Formula, Symmetry, System, Theory, Remark, Result
monoclinic Ni2TeSe2O8, "C2/c, #15", -, r²SCAN, -, net magnetic moment 0.0 μB per atom
orthorhombic Cd3SeTe2, "Imm2, #44", +2.25% biaxial strain in the (001) plane, GGA-PBE, -, mean electron effective mass 0.04 electron masses
cubic ScHg2SbO6, "Fm-3m, #225", -, MACE-MPA-0 (machine-learned potential), without LO-TO splitting, highest zone-center phonon frequency 802 cm⁻¹
tetragonal Nb2Se5, "I4/mmm, #139", -, RPBE, -, volume 42 Å³ per atom
Hf3ZrO8, P2/m, -, r²SCAN, doubtful, mean electron effective mass 0.98 electron masses
tetragonal Fe5Co4Ni, "P4/mmm, #123", -, MACE-MPA-0 (machine-learned potential), without LO-TO splitting, highest zone-center phonon frequency 259 cm⁻¹
orthorhombic BAlNAs, "Pmc2_1, #26", -, GGA-PBEsol, -, lowest optical phonon at the zone centre (negative if imaginary) 93.44 cm⁻¹
ZrWGe2Si2, C2, -, r²SCAN, -, mean distance from the Zr site to its 14 nearest neighbours 2.965 Å
Sb4N3F3, C2/m, -, SevenNet-0 (machine-learned potential), -, volume 16 Å³ per atom
rhombohedral AlBAs2, "R3m, #160", -, HSE06@PBE, -, theoretical smallest direct gap 1.199 eV
monoclinic BiVTe4, "P2/m, #10", -2.4% biaxial strain in the (001) plane, GGA-PBEsol, -, longest distance from Te to its first shell of neighbours 2.681 Å; strain normal to the (001) plane 1.569 %
Mo8Se3Te, P3m1, -, PET-OMAD-S (machine-learned potential), doubtful: it includes the strain energy of another functional's geometry, formation energy 0.2 eV per atom